{"formula": "Cd2O3Sr", "sg": "Immm", "xc": "r2SCAN", "V/N [Å3/atom]": 15.1}
{"formula": "Ga2S4Sb", "sg": "I4/m", "xc": "HSE06", "V/N [Å3/atom]": 24.3}
{"formula": "AlMoTaTi", "sg": "F-43m", "xc": "HSE06", "V/N [Å3/atom]": 16.1}
{"formula": "Ba4CuPt2Sb4Zn", "sg": "Imm2", "xc": "r2SCAN+D3(BJ)-ATM", "V/N [Å3/atom]": 29.6}
{"formula": "BaO3", "sg": "Aea2", "case": "under 10 GPa pressure", "xc": "PBEsol", "V/N [Å3/atom]": 14.2}
{"formula": "SiTiY", "sg": "P4/nmm", "xc": "PET-OMat-S (machine-learned potential)", "V/N [Å3/atom]": 20.6}
{"formula": "HfZrIr2As2", "sg": "P-4m2", "xc": "PET-OMAD-S (machine-learned potential)", "V/N [Å3/atom]": 18.8}
{"formula": "PbGa2Te4", "sg": "Cccm", "xc": "MS0", "V/N [Å3/atom]": 32.0}
{"formula": "AlBGaInSb4", "sg": "P222", "xc": "r2SCAN", "V/N [Å3/atom]": 27.5}
{"formula": "IrRh2Ti3", "sg": "P4/mmm", "xc": "r2SCAN", "V/N [Å3/atom]": 14.8}
{"formula": "Al2K2Se3Te", "sg": "C2", "xc": "r2SCAN", "V/N [Å3/atom]": 30.7}
{"formula": "Ga2AlP2Bi", "sg": "I-4m2", "xc": "PET-OMAD-S (machine-learned potential)", "V/N [Å3/atom]": 23.5}